formula, symmetry, case, functional, remark, reciprocal of the direction-averaged inverse hole effective mass [m0]
Ge2SSe, Pmc21, "sheet, 1 layer", rev-vdW-DF2, -, 0.285
beta-GaSe, P63/mmc, "sheet, 2 layers", LDA, -, 2.154
KLuF4, No. 166, -, PBEsol, doubtful, 5.418
ordered Na2Se0.25S0.75, No. 221, -, WC, -, 0.890